rutile TiO2 in P42/mnm, vacancy of Ti, charge -3, spin 1/2, about C1 symmetry, nucleus: Ti with 6 O at 1.75 to 2.14 Å, 1.98 Å from the atom with the most spin by HSE06 (remark: this charge is never the stable one) -> isotropic HFCC of titanium-47 4.35 MHz, ⁴⁷Ti anisotropic hyperfine coupling b (A∥ = a + 2b) 0.22 MHz, N↑ − N↓ in the atom's Voronoi cell -0.024 electrons, spin-up minus spin-down s occupation in the atom's PAW sphere -0.002 electrons, PAW-sphere p spin population of the atom -0.003 electrons, atomic d spin population ρd (PAW sphere) -0.025 electrons
tetragonal SrTiO3 in I4/mcm, vacancy of O next to a vacancy of Ti, charge -1, spin 1/2, on the O site with 4 Sr and 2 Ti at a mean 2.49 Å, about C1 symmetry, nucleus: Ti with 6 O at 1.84 to 2.03 Å, 2.0 Å from the atom with the most spin by PBEsol on HSE06 geometries (remark: this charge is never the stable one; some of the distortion may be the host's own) -> isotropic HFCC of titanium-47 3.63 MHz, ⁴⁷Ti anisotropic hyperfine coupling b (A∥ = a + 2b) -0.58 MHz, ⁴⁷Ti quadrupolar coupling constant -20.1 MHz, N↑ − N↓ in the atom's Voronoi cell -0.026 electrons
monoclinic HfO2 in P21/c, Ti on Hf's site next to interstitial H, charge 0, spin 1/2, about C1 symmetry, nucleus: Ti with 7 O at 2.08 to 2.20 Å and 1 H at 2.20 Å, part of the defect and with the most spin by r2SCAN on HSE06 geometries (remark: transition-metal guests' couplings missed their lab check; much of the isotropic part may be the PAW potential's error; the orbital term is left out, and may be large; in a test radical the isotropic part was over 25% off the all-electron value) -> isotropic HFCC of titanium-47 26.3 MHz
4H-carborundum, titanium–vacancy defect pair (Ti_Si–V_C), 4H polytype, charge -1, spin 1/2, on the hexagonal site of C and the quasi-cubic site of Si, about Cs symmetry, nucleus: Ti with 3 C at 2.07 to 2.19 Å and 1 Si at 2.63 Å, part of the defect and with the most spin by DD-PBE0 on HSE06 geometries (remark: transition-metal guests' couplings missed their lab check; much of the isotropic part may be the PAW potential's error; the orbital term is left out, and may be large) -> isotropic HFCC of titanium-47 -0.06 MHz